formula, symmetry, system, theory, remark, substitution energy [eV]
Ag2Cu, P3m1, "Au substituting for Ag (site 6 of 6), 1 in 24", vdW-DF2, doubtful: it includes the strain energy of another functional's geometry, -0.15
ZrCuGe2, P4/nmm, "As substituting for Ge (4-fold site), 1 in 16", GAM, doubtful: it includes the strain energy of another functional's geometry, 0.02